Simulation summary

## gas-phase reaction ReCp(CO)2(N2) → ReCp(CO)2 + N2
PBE0-D3(BJ) results
Re-N bond distance to the departing ligand in the reactant complex: 1.967 Å
cumulative Wiberg-Mayer bond order of the leaving ligand to the remaining fragment: 0.71
k_rel (relaxed force constant) of the bond undergoing dissociation: 270 N/m
Bader charge of the leaving ligand in the reactant: -0.28 e
De (frozen fragment geometries): 183 kJ mol⁻¹

## gas-phase reaction ReO3(NEtMe) → ReO3 + NEtMe
PBE0-D3(BJ) results
Re-N bond distance to the departing ligand in the reactant complex: 1.895 Å
cumulative Wiberg-Mayer bond order of the leaving ligand to the remaining fragment: 0.94
k_rel (relaxed force constant) of the bond undergoing dissociation: 459 N/m
Bader charge of the leaving ligand in the reactant: -0.27 e
De (frozen fragment geometries): 385 kJ mol⁻¹